DFT results

At the RPBE level, Na$_3$BiSbCl$_9$ (space group P3m1) shows an electron band mass of 0.97 m₀.
According to revTPSS, InAlN$_2$ (space group R3m) (+0.8% uniaxial strain along [0001]) (remark: doubtful: the gap is so narrow that the bands may be inverted) has an electron band mass of 0.08 m₀.
According to PBE, Sr2TiSnO6 (space group Pmm2) (remark: doubtful) has an electron band mass of 1.59 m₀.
At the PBEsol+D3 level, Zn$_4$GeSiO$_8$ (space group I$\bar{4}$) (+2% uniaxial strain along [110], other dimensions held) shows an electron band mass of 0.28 m₀.
At the PBE+D4 level, LiCs₂SbI₆ (space group Fm3̄m, no. 225) (+1.5% (001) biaxial strain) shows an electron band mass of 0.33 m₀.
According to PBE+D3(BJ), TiSn$_2$S$_6$ (space group P$\bar{3}$m1) has an electron band mass of 0.98 m₀.
According to GLLB-SC, Zn₃SSeTe (space group P3m1, no. 156) (-0.75% (0001) biaxial strain) has an electron band mass of 0.13 m₀.
At the PBE level, LaYAl$_2$O$_6$ (space group R32) (+2% biaxial strain in the (0001) plane) shows an electron band mass of 1.53 m₀.
At the PBE level, beta-Si$_3$N$_4$ shows an electron band mass of 0.50 m₀. In the lab, Si3N4 (amorphous) shows an electron mass of 0.5 m_e (film, approximate value).
At the mBJ level, SnSi4C5 (space group Imm2) shows an electron band mass of 0.33 m₀.
At the r2SCAN level, a two-dimensional structure of HfSe$_2$ shows an electron band mass of 0.37 m₀.
At the PBE level, Mg$_3$ZnS$_2$Se$_2$ (space group I4/mmm) (+1.5% uniaxial strain along [100]) (remark: doubtful: the gap is so narrow that the bands may be inverted) shows an electron band mass of 0.25 m₀.
At the LDA+SOC level, 3C-GaP shows an electron band mass of 0.31 m₀. In the lab, it shows an electron mass of 0.25 m_e (n-type, cyclotron mass, B along [100], pulsed-field cyclotron resonance).
At the LDA level, a two-dimensional structure of GaSe (+0.5% uniaxial strain along a shortest lattice vector) shows an electron band mass of 0.14 m₀.
According to PBEsol, Na$_3$LiNb$_4$O$_{12}$ (space group C2) (+1.5% biaxial strain in the (001) plane, other dimensions held) has an electron band mass of 4.41 m₀.
At the GFN1-xTB (tight binding) level, a sheet of MoW3S2Se6 (+1% biaxial strain in its plane) shows an electron band mass of 0.48 m₀.